First-principles data

chalcopyrite zinc silicon arsenide (I-42d), (001)-plane biaxial strain: -3%, cell clamped out of plane
functional: PET-OMat-S (machine-learned potential)
energy relative to the unstrained cell: 20.49 meV/atom
mean in-plane stress, positive in tension: -5.282 GPa